Computed values

compound; case; method; remark; result
OH-terminated amorphous SiO₂ (4.1 OH nm⁻²); "H2O adsorbed on a full inhibitor layer of acetic acid (bound by AcOH + OH* → C2H3O2* + H2O; 3.4 per nm²), 1.45 nm² periodic slab, gas held at 10 Pa"; transition-state theory on optB88-vdW//r²SCAN+rVV10; "r2SCAN+rVV10 missed its lab check on layers' densities and losses; one patch of a glass that a learned potential made; the slab has a lower form"; log10 of the equilibrium fractional coverage of the molecular (non-dissociated) precursor state at 250 °C, ignoring its reactions -6.6
a-Si₃N₄ with 4.3 NH₂/nm² and 4.3 NH/nm²; (tert-butylimido)tris(dimethylamido)tantalum adsorbed, 1.16 nm² periodic slab, gas held at 10 Pa; transition-state theory on ωB97M-V//r²SCAN+rVV10; "not checked against measurements; crowded by its periodic images; one patch of a glass that a learned potential made; the slab has a lower form"; log10 of the equilibrium fractional coverage of the molecular (non-dissociated) precursor state at 250 °C, ignoring its reactions -4.0
clean Ru(0001) surface; "bis(cyclopentadienyl)dimethylhafnium adsorbed on a full inhibitor layer of pyridine (bound by pyridine → pyridine*; 2.5 per nm²), less one molecule per cell,, 1.57 nm² periodic slab, gas held at 10 Pa"; transition-state theory on rev-vdW-DF2//r²SCAN+rVV10; "not checked against measurements; with estimated vibrations"; log10 of the equilibrium fractional coverage of the molecular (non-dissociated) precursor state at 250 °C, ignoring its reactions -1.6
bare TiN(100); "MoCl5 adsorbed on a full inhibitor layer of trimethoxy(phenyl)silane (bound by SiPh(OMe)3 → SiC8H11O2* + CH3O*; 1.1 per nm²), 1.78 nm² cell, gas at 10 Pa"; transition-state theory on rev-vdW-DF2//r²SCAN+rVV10; "not checked against measurements; its electronic state is in doubt; with estimated vibrations"; log10 of the equilibrium fractional coverage of the molecular (non-dissociated) precursor state at 400 °C, ignoring its reactions 0.0